First-principles data

## La2Rh2Au (Cmmm), (110) surface, 7.6 Å film
r2SCAN results
surface energy γ: 1.17 J/m^2